First-principles data

With HSE06 hybrid DFT, we obtain for the (100) face of tetragonal Sc2ZrIn (space group I4/mmm) (6.6-Å-thick slab) a calculated band gap of 0.00 eV.

With DFT-LDA, we obtain for a 2D slab of trigonal Al2Si2P3Br3 (space group P31m) (number of layers: 3) a calculated band gap of 2.09 eV.

Calculations on the (11-20) face of hexagonal Nb4AuSiC2 (space group P-6m2) (6.3-Å-thick slab) with HSE06 hybrid DFT yield a calculated band gap of 0.00 eV.

With HSE06 hybrid DFT, we obtain for a (0001)-oriented film of Co2Se3 (≈10-Å-thick layer) (remark: doubtful: the cell's symmetry or starting geometry may have kept it from a lower structure) a calculated band gap of 0.44 eV.

With HSE06 hybrid DFT, we obtain for orthorhombic CrNiP (space group Pnma) (remark: not the ground state) a calculated band gap of 0.00 eV.

With r2SCAN meta-GGA, we obtain for the (110) face of cubic HfPtNiIn (space group F-43m) (9.0-Å-thick slab) a calculated band gap of 0.00 eV.

Calculations on the (110) face of tetragonal FePt5 (space group P4/mmm) (5.8-Å-thick slab) with HSE06 hybrid DFT yield a calculated band gap of 0.00 eV.

Calculations on a (100)-oriented film of HfO2 (around 7 angstroms thick, outermost oxygen swapped out for sulfur) with WC yield a calculated band gap of 0.00 eV.

With HSE12s, we obtain for the (010) face of monoclinic In3GaNAs3 (space group Cm) (6.0-Å-thick slab) a calculated band gap of 1.17 eV.

Calculations on Y2AgSe (space group Cmcm) with HISS yield a calculated band gap of 0.00 eV.

With HISS, we obtain for tetragonal NaMg2InSe4 (space group I-42m) a calculated band gap of 3.39 eV.

Calculations on the (010) surface of Ca2NiCuSn4 (space group Amm2) (8.7 Å film) with r2SCAN meta-GGA yield a calculated band gap of 0.00 eV.

Calculations on triclinic InGaAl2B2P6 (space group P1) with TASK yield a calculated band gap of 1.37 eV.

Calculations on a (110)-oriented film of CaMgYZn (around 10 angstroms thick, outermost calcium swapped out for lithium) with HSE06 hybrid DFT yield a calculated band gap of 0.00 eV.

With HISS, we obtain for the (010) face of monoclinic LuSeO3F (space group P21/m) (3.4-Å-thick slab) a calculated band gap of 5.74 eV.

Calculations on the (100) face of tetragonal KGdTe4 (space group P4/nbm) (6.7-Å-thick slab) with HSE12s yield a calculated band gap of 1.49 eV.